Calculated properties

compound	case	functional	remark	result
heavily doped InGaZnO$_4$ (R3m) in which 1.4×10²¹ rhenium atoms per cm³ replace 11.1% of the indium atoms	ordered uncharged dopants in a crystal with separate gallium and zinc layers, r2SCAN-optimized lattice of the undoped material, spin-orbit effects ignored	HSE06 on r²SCAN geometries	not checked against measurements	E$_F$ − E$_C$ 1.304 eV
GaN (P63mc) with Hf on 6.25% of the Ga sites (2.7×10²¹ cm⁻³)	periodic array of neutral dopants, at the undoped r2SCAN lattice, no spin-orbit coupling	r²SCAN	not checked against measurements; the Fermi level is uncertain	E$_F$ − E$_C$ 1.792 eV
GaP (F-43m) at a substitutional S doping level of 7.7×10²⁰ cm⁻³ (P-site dopant fraction x = 3.12%)	regularly spaced neutral dopants, constrained to the pristine r2SCAN cell, no SO coupling	LAK on r²SCAN geometries	not checked against measurements; the sampled k-points may miss some valleys	E$_F$ − E$_C$ 0.216 eV
β polymorph of Ga$_2$O$_3$ (C2/m) with 6.3×10²⁰ cerium atoms per cm³ in place of 1.67% of its gallium atoms	charge-neutral periodic doping, site bonded to 6 oxygen atoms, cell fixed to the undoped r2SCAN lattice, no spin-orbit interaction	TASK on r²SCAN geometries	not checked against measurements; dopant states pin the Fermi level, so the carrier count is an estimate	Fermi level relative to the conduction band minimum in the rigid-band model of the undoped host with the same number of electrons 0.329 eV; N(E$_F$) of the undoped host with rigid bands filled to the same electron concentration 7.5e+20 per eV per cm³
SnO$_2$ (P42/mnm) doped on the O site at an atomic ratio I/(I+O) of 3.12% (1.7×10²¹ cm⁻³)	periodic array of neutral dopants, undoped r2SCAN lattice, site symmetry m, no SOC	HSE06 on r²SCAN geometries	not checked against measurements; the host is distorted throughout the cell; another form is close in energy, and other methods may prefer it	Fermi level position above the CBM (pristine host, same electron density, compensating jellium) 1.672 eV
Al-doped MgZnO$_2$ (Pmc2₁), 6.25% Al_Zn, 1.3×10²¹ cm⁻³	ordered alloy, neutral dopants in a periodic supercell, undoped r2SCAN lattice parameters, without SOC	r²SCAN	not checked against measurements	Fermi level relative to the conduction band minimum in the rigid-band model of the undoped host with the same number of electrons 1.096 eV; N(E$_F$) of the undoped host with rigid bands filled to the same electron concentration 2.3e+21 per eV per cm³
Zn$_2$SnO$_4$ (P$_{4122}$), with 25% of Sn replaced by Ta (3.1 × 10^21 cm^-3)	regularly spaced neutral dopants, constrained to the pristine r2SCAN cell, no SO coupling	LAK on r²SCAN geometries	not checked against measurements; the Fermi level is uncertain	E$_F$ − E$_C$ 1.686 eV
BAs:Sn (F-43m, [Sn] = 2.3×10²¹ cm⁻³, 6.25% of the B sublattice)	regularly spaced neutral dopants, constrained to the pristine r2SCAN cell, no SO coupling	TASK on r²SCAN geometries	not checked against measurements	Fermi level position above the CBM (pristine host, same electron density, compensating jellium) 0.468 eV
ZnSe (F-43m) with Cl on 1.56% of the Se sites (3.4×10²⁰ cm⁻³)	periodic array of neutral dopants, at the undoped r2SCAN lattice, no spin-orbit coupling	r²SCAN	not checked against measurements	Fermi level position above the CBM (pristine host, same electron density, compensating jellium) 0.878 eV
P-substituted ZnO (P63mc, Zn-site dopant fraction 6.25%, dopant concentration 2.6×10²¹ cm⁻³)	periodic array of neutral dopants, undoped r2SCAN lattice, site symmetry m, no SOC	TASK on r²SCAN geometries	not checked against measurements; the Fermi level is uncertain	E$_F$ − E$_C$ 1.274 eV
cubic SrTiO$_3$ (Pm-3m) with H at 2.08% of the O positions and a dopant density of 1.0 × 10²¹ /cm³	regularly spaced neutral dopants, constrained to the pristine r2SCAN cell, no SO coupling	TASK on r²SCAN geometries	not checked against measurements	Fermi level relative to the conduction band minimum in the rigid-band model of the undoped host with the same number of electrons 0.137 eV; N(E$_F$) of the undoped host with rigid bands filled to the same electron concentration 1.5e+22 per eV per cm³
AlP (F-43m) at a substitutional S doping level of 7.6×10²⁰ cm⁻³ (P-site dopant fraction x = 3.12%)	regularly spaced neutral dopants, constrained to the pristine r2SCAN cell, no SO coupling	r²SCAN	not checked against measurements	E$_F$ − E$_C$ 0.340 eV
InSb (F-43m) at a substitutional Se doping level of 9.0×10²⁰ cm⁻³ (Sb-site dopant fraction x = 6.25%)	periodic doping, neutral charge state, lattice vectors held at pristine r2SCAN+rVV10 values, SOC off	TASK on r²SCAN geometries	not checked against measurements; the sampled k-points may miss some valleys	Fermi level position above the CBM (pristine host, same electron density, compensating jellium) 1.116 eV
BAs:Se (F-43m, [Se] = 1.1×10²¹ cm⁻³, 3.12% of the As sublattice)	regularly spaced neutral dopants, constrained to the pristine r2SCAN cell, no SO coupling	HSE06 on r²SCAN geometries	not checked against measurements	Fermi level position above the CBM (pristine host, same electron density, compensating jellium) 0.308 eV